Calculated properties

the reaction CHCHCHCHCHCH* → CHCHCHCCHCH* + H* on Rh(100) | rev-vdW-DF2 | carbon-hydrogen distance in the activated complex (bond being broken) 1.61 Å | rigid-slab imaginary frequency at the first-order saddle point, given as a positive number 766 1/cm | net adsorbate charge at the transition state from Bader analysis -0.58 e | ΔZPE‡ (forward) -0.13 eV
reaction Ru(PhEt)(chd)* → Ru(cyclo[C(CH2CH2)CHCHCHCHCH])(chd)* + H* on Ru(10-15) precovered with 5.9 O per nm², 1.69 nm² cell, PhEt: ethylbenzene, chd: 1,3-cyclohexadiene | rev-vdW-DF2 (remark: the layer rearranges into a higher form than its reference, and a lower one may exist; the search may have missed a lower arrangement of the layer) | carbon-hydrogen distance in the activated complex (bond being broken) 1.60 Å | rigid-slab imaginary frequency at the first-order saddle point, given as a positive number 683 1/cm | net adsorbate charge at the transition state from Bader analysis -0.41 e | ΔZPE‡ (forward) -0.13 eV